## CaMoSe2Cl (I-4m2)
PET-OMat-S (machine-learned potential) results
c44: 6.41 GPa
Poisson's ratio (Hill): 0.390
polycrystalline longitudinal sound velocity: 3.651 km s⁻¹
transverse elastic wave velocity in the polycrystal: 1.551 km s⁻¹
Debye temperature (elastic): 173.2 K

## Cd2ZnSTe2 (P3m1, #156)
RPBE results
c44: 12.87 GPa
Poisson's ratio (Hill): 0.342
polycrystalline longitudinal sound velocity: 3.285 km s⁻¹
transverse elastic wave velocity in the polycrystal: 1.608 km s⁻¹
Debye temperature (elastic): 169.0 K

## In4Se3S (P3m1)
MACE-MPA-0+D3(BJ) (machine-learned potential) results
c44: 8.95 GPa

## Zn2HgS2Se (P3m1, #156)
MACE-MPA-0 (machine-learned potential) results
c44: 17.25 GPa
Poisson's ratio (Hill): 0.332
polycrystalline longitudinal sound velocity: 3.811 km s⁻¹
transverse elastic wave velocity in the polycrystal: 1.913 km s⁻¹
Debye temperature (elastic): 223.4 K

## TiSSe (P-3m1), on the lattice of HfSSe
r2SCAN+D3(BJ) results
c44: 8.16 GPa
Poisson's ratio (Hill): 0.096

## Li-Cd-Zn compound Li6CdZn (R-3m, #166)
MACE-MPA-0 (machine-learned potential) results
c44: 8.72 GPa
Poisson's ratio (Hill): 0.277
polycrystalline longitudinal sound velocity: 3.466 km s⁻¹
transverse elastic wave velocity in the polycrystal: 1.925 km s⁻¹
Debye temperature (elastic): 244.9 K

## In2SeS (P-6m2, #187)
PET-OMat-S+D3(BJ) (machine-learned potential) results
c44: 10.36 GPa
Poisson's ratio (Hill): 0.278

## Pb2BrI3 (P3m1, #156)
SevenNet-l3i5+D3(BJ) (machine-learned potential) results
c44: 4.62 GPa
Poisson's ratio (Hill): 0.315

## SnPbSi6 (P-42m)
GFN1-xTB (tight binding) results
c44: 33.16 GPa
Poisson's ratio (Hill): 0.326
polycrystalline longitudinal sound velocity: 5.212 km s⁻¹
transverse elastic wave velocity in the polycrystal: 2.651 km s⁻¹
Debye temperature (elastic): 301.7 K

## Pd-Au-Ag-Sn compound Pd4Au3Ag2Sn3 (P-3m1, #164)
PET-OMat-S (machine-learned potential) results
c44: 13.58 GPa
Poisson's ratio (Hill): 0.446
polycrystalline longitudinal sound velocity: 3.168 km s⁻¹
transverse elastic wave velocity in the polycrystal: 0.986 km s⁻¹
Debye temperature (elastic): 127.3 K

## Pb2CGe (R3m)
PET-OMAD-S (machine-learned potential) results
c44: 20.06 GPa

## lead cadmium sulfide PbCdS2 (P4/mmm, #123)
MACE-MPA-0 (machine-learned potential) results
c44: 19.72 GPa
Poisson's ratio (Hill): 0.297
polycrystalline longitudinal sound velocity: 3.648 km s⁻¹
transverse elastic wave velocity in the polycrystal: 1.959 km s⁻¹
Debye temperature (elastic): 225.6 K

## lutetium aluminum oxide LuAl3O6 (R-3, #148)
SevenNet-l3i5+D3(BJ) (machine-learned potential) results
c44: 91.66 GPa

## zinc mercury telluride Zn6HgTe7 (R3m, #160)
PET-OMAD-S (machine-learned potential) results
c44: 17.88 GPa
Poisson's ratio (Hill): 0.312
polycrystalline longitudinal sound velocity: 3.487 km s⁻¹
transverse elastic wave velocity in the polycrystal: 1.824 km s⁻¹
Debye temperature (elastic): 197.9 K

## YSi2NbO8 (I-4m2, #119)
MACE-MPA-0 (machine-learned potential) results
c44: 68.79 GPa
Poisson's ratio (Hill): 0.322
polycrystalline longitudinal sound velocity: 8.014 km s⁻¹
transverse elastic wave velocity in the polycrystal: 4.110 km s⁻¹
Debye temperature (elastic): 606.6 K

## niobium zirconium oxide NbZr2O6 (I4/mmm, #139)
SevenNet-0 (machine-learned potential) results
c44: 53.59 GPa

## In3P2As (P3m1)
GFN1-xTB (tight binding) results
c44: 17.97 GPa
Poisson's ratio (Hill): 0.349
estimated Vickers hardness (empirical correlation): 3.167 GPa
polycrystalline longitudinal sound velocity: 4.280 km s⁻¹
transverse elastic wave velocity in the polycrystal: 2.063 km s⁻¹
Debye temperature (elastic): 230.1 K

## tungsten molybdenum telluride WMoTe4 (P-6m2, #187)
LDA+SOC results
c44: 26.28 GPa
Poisson's ratio (Hill): 0.174

## sodium strontium arsenide Na5Sr2As3 (I4/mmm, #139)
MACE-MPA-0 (machine-learned potential) results
c44: 15.57 GPa
Poisson's ratio (Hill): 0.266
polycrystalline longitudinal sound velocity: 3.845 km s⁻¹
transverse elastic wave velocity in the polycrystal: 2.172 km s⁻¹
Debye temperature (elastic): 236.7 K

## Cu-Pt compound Cu5Pt3 (P-6m2, #187)
SevenNet-0 (machine-learned potential) results
c44: 23.59 GPa
Poisson's ratio (Hill): 0.420
polycrystalline longitudinal sound velocity: 3.909 km s⁻¹
transverse elastic wave velocity in the polycrystal: 1.451 km s⁻¹
Debye temperature (elastic): 202.6 K

## cadmium mercury tin sulfide CdHgSn2S4 (P3m1, #156)
PET-OMat-S (machine-learned potential) results
remark: doubtful: it relaxed to a cell whose proportions differ from the given one's by over 8%
c44: 7.49 GPa

## calcium titanium chromium oxide Ca2TiCrO6 (P4/mmm, #123)
PET-OMat-S (machine-learned potential) results
c44: 92.45 GPa

## Cu4Sn2SiGeO12 (R3, #146)
MACE-MPA-0 (machine-learned potential) results
c44: 45.25 GPa
Poisson's ratio (Hill): 0.364
polycrystalline longitudinal sound velocity: 6.462 km s⁻¹
transverse elastic wave velocity in the polycrystal: 2.985 km s⁻¹
Debye temperature (elastic): 457.8 K

## scandium gallium nitride Sc5Ga2N7 (R-3m, #166)
MACE-MPA-0 (machine-learned potential) results
c44: 105.2 GPa
Poisson's ratio (Hill): 0.251
polycrystalline longitudinal sound velocity: 8.530 km s⁻¹
transverse elastic wave velocity in the polycrystal: 4.919 km s⁻¹
Debye temperature (elastic): 732.4 K